compound, space group, functional, theoretical energy band gap [eV]
GaCl3, C2/m, HSE06+D3, 5.66